compound, space group, case, theory, remark, computed lowest direct band-gap energy E_dir [eV], measured
WS2, P63/mmc, on the lattice of WSe2, r2SCAN+rVV10, -, 1.454, "unstrained WS2 (P63/mmc): smallest direct gap = 2.0 eV (300 K, A exciton transition energy, exciton binding not added)"
AuPS2, No. 8, uniaxial strain ∥ [001]: +2.4%, MGGAC, -, 1.051, -
RbAu3S2, P-3m1, -, PBEsol+D3(BJ), doubtful: it relaxed to a cell whose proportions differ from the given one's by over 8%, 1.497, -
AgAuS2, No. 12, uniaxial strain ∥ [100]: +1%, HSE06+D3(BJ), doubtful, 1.721, -